PBEsol gives manganese-site vanadium (site 1 of 2) in MgCuMn3O8 in C2/m (substituted fraction x = 1/6) (remark: doubtful) a lattice parameter along the a axis of 10.10 angstrom, a cell length b of 5.662 angstrom, a c of 5.633 angstrom, a ⟨d_NN⟩ (dopant site, 6-fold coordination) of 1.923 angstrom and a volume change per atom of 3.407 %.
SevenNet-0 (machine-learned potential) predicts that CaScSb in I4/mmm has a lowest zone-center optical phonon frequency (negative if imaginary) of 69.72 cm-1.
LDA predicts that indium-site gallium (Ga_{In}) in Ni3Au2In2 in R-3m (with 25% gallium) has a density of electronic states g(E) within roughly 0.4 eV on either side of the Fermi level of 0.584 states/eV per atom.
PBEsol predicts that a film, in (100) orientation, of CrRh8 (~8 Å thick ({110} of the parent cubic lattice)) has a vacuum work function of 4.6 eV.
r²SCAN predicts that antimony-site tellurium (Te_{Sb}) (site 3 of 7) in In2Ga2Al3Sb7 in P1 (substituted fraction x = 1/14) has a lattice parameter along the a axis of 4.472 angstrom, a cell length b of 7.703 angstrom, a c of 13.32 angstrom, a ⟨d_NN⟩ (dopant site, 4-fold coordination) of 2.807 angstrom and a volume change per atom of 1.354 %.
PBEsol gives oxygen-site chlorine (Cl_{O}) (site 5 of 6) in K2Cu3Se4O12 in P-1 (substituted fraction x = 1/24) a total magnetization of the cell of 5 Bohr magnetons and a highest spin magnetic moment among all atomic sites of 0.616 Bohr magnetons.
SevenNet-0 (machine-learned potential) gives the (110) surface of Co4NiAl5 in P4/mmm (8.0 Å film) a surface energy σ of 1.8 J/m².
PBEsol gives a neutral scandium vacancy (V_{Sc}) (site 2 of 2) in Sc2InGaO6 in R3 (40-atom cell, μ_i = μ_i(pure element)) a ΔE_f of 13.6 eV.
r2SCAN+SOC gives the (100) surface of LaPd2SbP in P4/nmm (8.9 Å film) a density of electronic states g(E) within roughly 0.2 eV on either side of the Fermi level of 0.489 states/eV per atom.
r2SCAN+rVV10 gives a 2D sheet of NbS2Br2 in C2/m (3 ML) an electron affinity χ of 4.0 eV.
r2SCAN+SOC gives PdAgF4 in P21/c a density of electronic states g(E) within roughly 0.4 eV on either side of the Fermi level of 0.355 states/eV per atom.
PET-MAD-S 1.6 (machine-learned potential) predicts that a neutral Cu-on-Sb antisite (4-fold site) in LaCuPdSb2 in P4/nmm (40-atom cell, from the pure elements) has a ΔE_f of 0.3 eV.